DFT results

crystal	symmetry	case	functional	remark	result	measured
In3Ga3As2Se6	P2, #3	-	r²SCAN+rVV10	-	density 5.21 g/cm³; energy above competing phases 33 meV/atom; cohesive energy 3.39 eV/atom	-
cesium bismuth oxide Cs3BiO	Cm, #8	(20-1)-oriented surface	r²SCAN+rVV10	may be polar	surface energy 0.3 J/m²	-
Nb5WOs2	P3121	-	r2SCAN	-	shear modulus 115 GPa; Young's modulus 299 GPa	-
V2O5 (divanadium pentoxide)	Pnma, #62	-	r2SCAN	-	computed band gap 1.8 eV	V2O5 (Pmmn): band gap = 2.2 eV (indirect)
cesium sodium cadmium telluride Cs3NaCd4Te6	F222, #22	(001)-oriented surface	r²SCAN+rVV10	-	surface energy 0.3 J/m²	-
LiSi6N4	Cc, #9	start: r²SCAN	G₀W₀@r²SCAN	-	least direct gap by G0W0 from r2SCAN 2.66 eV; excess of the least direct gap over the band gap by G0W0 from r2SCAN 1.03 eV	-
Lu3ZrC3	I4132	-	r2SCAN	-	volume 17 Å³ per atom	-
MgPd6O8	Fm-3m	-	r2SCAN	the magnetic order is undecided	net magnetic moment 0.1 μB per atom	-
cesium cobalt oxide CsCo3O6	P63/mcm, #193	-	r2SCAN	-	volume 14 Å³ per atom	-
Pr2SeS2	Pnma, #62	-	HSE06+D3	-	formation energy -2.4 eV per atom	-
Re3Pt4	P63/m	(10-10) surface	r2SCAN	-	work function 4.8 eV	-
Ca4SnSe4S	C2/m, #12	-	r2SCAN	-	bulk modulus 53 GPa	-
tantalum niobium carbide Ta5NbC6	C2/m, #12	(10-1)-oriented surface	r2SCAN	-	surface energy 1.7 J/m²	-
RbPrSe4	P4/nbm	-	r²SCAN+rVV10	4f moments left out	net magnetic moment 0.0 μB per atom	-
NbFe2Ni8Ga5 intermetallic	P4/mmm, #123	-	r2SCAN	-	formation energy -0.3 eV per atom	-
Mg4Ta6Mo6InGeC9	Cm, #8	-	r2SCAN	-	net magnetic moment 0.0 μB per atom	-
copper scandium titanium nitride CuScTi2N4	P-3m1, #164	-	r2SCAN	-	shear modulus 66 GPa; Young's modulus 179 GPa	-
Nd5Zn4Cl2	I4/mmm	-	r²SCAN+rVV10	-	shear modulus 23 GPa; Young's modulus 61 GPa	-
scandium tin oxide ScSnO2	R-3m, #166	-	r2SCAN	-	energy of the cheapest swap of two unlike atoms 2.44 eV	-
Hf3VC3N	I4132, #214	(100)-oriented surface	r2SCAN	-	work function 3.3 eV	-
ScMg2BTe	P4/mmm, #123	(100)-oriented surface	r²SCAN+rVV10	-	surface energy 1.0 J/m²	-
ThPt12	I4/mmm	(110) surface	r2SCAN	-	surface energy 1.4 J/m²	-
K2AgSbS3	P213, #198	(110)-oriented surface	r²SCAN+rVV10	-	surface energy 0.4 J/m²	-
PdAl2 intermetallic	I4/mmm, #139	-	r2SCAN	-	computed band gap 0.0 eV	-